Computed values

Formula & System & Theory & Remark & Result \\
\hline
bare Ni(111) surface & surface Ni atom (bonded to 9 Ni, and to N of the adsorbate; 0.1 Å above the adsorbate-free surface's top heavy atom) beside the adsorbed product of the step NH3 → NH2* + H* (NH3 dissociates at a bond to H), at a coverage of 1.20/nm² & r2SCAN ΔSCF on r2SCAN+rVV10 geometries & the product may have lower forms; about the mean of a spin-split line & Ni 2p3/2 CLS relative to the substrate component 0.18 eV; Ni 2p3/2 BE shift from the substrate line (initial-state part only) -0.10 eV; Ni 2p3/2 final-state shift vs. the substrate line 0.28 eV \\
NiSi(010) (clean surface, Pnma indexing, b = shortest axis) & surface Ni atom (bonded to 6 Si, and to Nb of the adsorbate; 1.3 Å below the adsorbate-free surface's top heavy atom; one of 2 alike) beside reacted NbCl5 (split into Cl3Nb (on Ni and Si), Cl (on Si) and Cl (on Ni and Si)), at a coverage of 0.89/nm² & PBEsol ΔSCF on r2SCAN+rVV10 geometries & its lab check passed, but had no case like this; the thin slab distorts; the surface is metastable, as it has a lower form; other products may be lower & Ni 2p3/2 CLS relative to the substrate component -0.56 eV \\